According to r2SCAN+D3(BJ), rhombohedral S3 Sn1 Zn1 [R-3] has an electron effective mass m* of 0.18 m_e.

According to LAK, BaYLiTe3 [P21/m] has an electron effective mass m* of 0.43 m_e.

According to r²SCAN, tetragonal Ca1 Ni1 O2 [P4/mmm] has an electron effective mass m* of 1.05 m_e.

According to rSCAN, rhombohedral Al4 P4 S1 Zn1 [R3m] has an electron effective mass m* of 0.35 m_e.

According to mTASK, monoclinic C4H10Se [P2_1] (at 1 GPa) has an electron effective mass m* of 1.61 m_e.

At the GGA-PBEsol level, trigonal La3 Lu1 O9 Y2 [P3m1] ((10-10)-plane biaxial strain: -0.75%) (remark: doubtful) shows an electron effective mass m* of 2.00 m_e.

At the r2SCAN+D4 level, tetragonal CH4N2Se [P-42_1m] ((001)-plane biaxial strain: +1%) (remark: doubtful: the result may have an error that comes from the set-up or the analysis) shows an electron effective mass m* of 2.06 m_e.

At the HSE level, monoclinic Mg2V2O7 (magnesium pyrovanadate) [C2/m] (remark: doubtful) shows an electron effective mass m* of 2.05 m_e.

At the DFT-LDA level, HfCl4 [P2/c] (+2% biaxial strain in the (001) plane) shows an electron effective mass m* of 2.56 m_e.

At the mBJ level, SrTaAsO6 [P312] shows an electron effective mass m* of 0.89 m_e.

At the r2SCAN+D4 level, C20H10N2 [P-1] (at 3 GPa) shows an electron effective mass m* of 2.09 m_e.

According to DFT-LDA, rhombohedral C3H12AlN [R3m] ((11-20)-plane biaxial strain: +1.2%) (remark: doubtful) has an electron effective mass m* of 1.59 m_e.

At the vdW-DF-cx level, cubic Br6 Ca1 Pb1 Rb2 [Fm-3m] (lattice fixed to that of Cs2CaPbBr6) shows an electron effective mass m* of 0.44 m_e.

At the HSE level, Sn3Si2GeN8 [Cm] (at 10 GPa) shows an electron effective mass m* of 0.32 m_e.

According to HSE06+D3(BJ), triclinic C14H16N2S6 [P-1] (at 4 GPa) has an electron effective mass m* of 1.30 m_e.

At the r2SCAN+D3(BJ) level, triclinic C26H34N4 [P-1] (at 3 GPa) (remark: doubtful: the cell isn't fully relaxed) shows an electron effective mass m* of 1.53 m_e.